First-principles data

formula  space group  system  theory  calculated band gap [eV]
C2O6Si  C222  -  PBE+D3  6.7
C3Si4Sn  P3m1  -  LDA  0.0
Fe3Pt  -  (111)-oriented film, ~11 Å thick, outermost Fe replaced by Mn  PBEsol  0.0
InN4Sc3  Cmmm  -  HSE06  1.9